DFT results

formula; space group; system; functional; remark; result
Y3ScAl4; P4/mmm; (1 1 0)-oriented surface, 9.9 Å film; HSEsol; -; electronic density of states near the Fermi level (within about 0.2 eV) 0.415 states/eV per atom
BaIr4Ge6; I-42m; (0 0 1)-oriented surface, 4.5 Å film; r2SCAN+rVV10+SOC; -; electronic density of states near the Fermi level (within about 0.2 eV) 0.515 states/eV per atom
Zr2Ni2Sn; P42/mnm; (1 0 0)-oriented surface, 10.5 Å film; HSE06; -; electronic density of states near the Fermi level (within about 0.2 eV) 0.515 states/eV per atom
CmO2; Fm-3m; (3 1 1)-oriented surface, 9.7 Å film; LDA+U; doubtful; "electronic density of states near the Fermi level (within about 0.2 eV) 0.555 states/eV per atom; spin polarization near the Fermi level 100 %"
AgTeF6; Fm-3m; -; PBEsol; -; "electronic density of states near the Fermi level (within about 0.2 eV) 0.161 states/eV per atom; VRH shear modulus G 11.53 GPa; E_VRH 31.93 GPa; second-order elastic constant C11 92.27 GPa; second-order elastic constant C12 23.17 GPa; second-order elastic constant C44 4.32 GPa"
Y2Pd2In; -; thin film exposing the (100) face, about 8 Å thick, with Ge for the outermost Pd; r²SCAN; -; electronic density of states near the Fermi level (within about 0.2 eV) 0.538 states/eV per atom
Ni3Ge4; C2/m; (0 0 1)-oriented surface, 4.7 Å film; r²SCAN; -; electronic density of states near the Fermi level (within about 0.2 eV) 0.624 states/eV per atom
TiTaNbIr; F-43m; (1 1 0)-oriented surface, 11.2 Å film; HSE06; -; electronic density of states near the Fermi level (within about 0.2 eV) 0.631 states/eV per atom
Hf5Ru4Co; P4/mmm; (1 1 0)-oriented surface, 9.1 Å film; r²SCAN; -; electronic density of states near the Fermi level (within about 0.2 eV) 0.516 states/eV per atom
CaRhBi; Pnma; (1 1 0)-oriented surface, 7.9 Å film; r²SCAN; -; electronic density of states near the Fermi level (within about 0.2 eV) 0.745 states/eV per atom
Rh2Ge; -; thin film exposing the (100) face, about 11 Å thick, with Co for the outermost Rh; WC; -; "electronic density of states near the Fermi level (within about 0.2 eV) 0.930 states/eV per atom; spin polarization near the Fermi level -28.11 %; highest spin magnetic moment among all atomic sites 1.538 μ_B"
Tb2O2Te; I4/mmm; -; PBEsol+SOC; -; "electronic density of states near the Fermi level (within about 0.2 eV) 2.698 states/eV per atom; highest spin magnetic moment among all atomic sites 5.720 μ_B; maximum magnitude of the site-projected orbital moment 1.773 μ_B"
VRh8; I4/mmm; (110) surface, 11.3 Å film; r²SCAN; -; electronic density of states near the Fermi level (within about 0.2 eV) 1.255 states/eV per atom
Ta3Te2; I4/mmm; -; rVV10; -; "electronic density of states near the Fermi level (within about 0.2 eV) 0.517 states/eV per atom; VRH shear modulus G 28.57 GPa; E_VRH 74.83 GPa; second-order elastic constant C11 187.6 GPa; second-order elastic constant C12 73.99 GPa; second-order elastic constant C13 24.50 GPa"
Zr5Ga3; I4/mcm; (1 0 1)-oriented surface, 7.2 Å film; HSE06; -; electronic density of states near the Fermi level (within about 0.2 eV) 0.849 states/eV per atom
LaPtAl; Pnma; (001) surface, 7.8 Å film; PBEsol; -; electronic density of states near the Fermi level (within about 0.2 eV) 0.918 states/eV per atom
Pd2AgSn; Fm-3m; (1 1 0)-oriented surface, 9.0 Å film; HSE06; -; electronic density of states near the Fermi level (within about 0.2 eV) 0.334 states/eV per atom
Ni3Cu7; C2/m; -; BEEF-vdW; -; electronic density of states near the Fermi level (within about 0.2 eV) 0.563 states/eV per atom
Y2Sb; -; thin film exposing the (001) face, about 8 Å thick; LDA+U; -; electronic density of states near the Fermi level (within about 0.2 eV) 0.863 states/eV per atom
ZrVS4; Pc; (010) surface, 18.1 Å film; BLYP; -; "electronic density of states near the Fermi level (within about 0.2 eV) 0.234 states/eV per atom; spin polarization near the Fermi level 98.83 %; highest spin magnetic moment among all atomic sites 1.570 μ_B"
MgZrPd2; -; thin film exposing the (110) face, about 9 Å thick, with Zn for the outermost Mg; r²SCAN; doubtful; electronic density of states near the Fermi level (within about 0.2 eV) 0.619 states/eV per atom
YScAsTe; R3m; (11-20)-oriented surface, 4.0 Å film; r²SCAN; -; electronic density of states near the Fermi level (within about 0.2 eV) 0.686 states/eV per atom
Mn3Ga4; R-3m; -; HISS; -; "electronic density of states near the Fermi level (within about 0.2 eV) 0.231 states/eV per atom; spin polarization near the Fermi level -6.98 %; highest spin magnetic moment among all atomic sites 3.961 μ_B"
La5Ag4Sn; P4/mmm; -; vdW-DF3-opt1; -; electronic density of states near the Fermi level (within about 0.2 eV) 1.071 states/eV per atom